Computed values

## tetragonal PZT 50/50 (Pb2ZrTiO6) in P4mm, #99
RPBE results
remark: doubtful: it includes the strain energy of another functional's geometry
ΔHf: -2.21 eV/atom

## monoclinic NbTi3O8 in P2/m, #10
PBE results
density of states within about 0.4 eV of the Fermi energy: 0.343 states/eV per atom

## orthorhombic ZrVW in Imma, #74, -1% (001) biaxial strain
rev-vdW-DF2 results
mean atomic volume: 17.2 Å³ per atom

## monoclinic GeSiN2O in Cm, #8, -2.4% (100) biaxial strain, out-of-plane dimension fixed
PBE results
remark: doubtful
shortest Ge–neighbor distance in the first coordination shell: 1.783 Å

## WZ indium phosphide
LDA results
θD^el: 298.4 K
lab value: InP (zincblende, F-43m): Debye temperature = 321 K (0 K)

## rhombohedral Mo6CaS8 in R-3, #148, +0.8% uniaxial deformation along [0001]
PET-OMat-S (machine-learned potential) results
elastic strain energy: 0.561 meV atom⁻¹
uniaxial stress (tension positive): 1.177 GPa

## trigonal Ga2AlN2P in P3m1, #156, -0.75% (0001) biaxial strain
PET-MAD-S 1.6 (machine-learned potential) results
elastic strain energy: 1.174 meV atom⁻¹
mean in-plane stress (negative in compression): -1.901 GPa

## tetragonal ScAs2S4I in P4/mmm, #123
PET-MAD-S 1.6 (machine-learned potential) results
remark: without LO-TO splitting
highest phonon wavenumber at q = 0 (without LO–TO splitting): 277 cm^-1